Simulation summary

* BaRuIrB2 (I-4m2): DFT-r2SCAN ρ × λ (worst axis) 105 ×10⁻¹⁶ Ω m²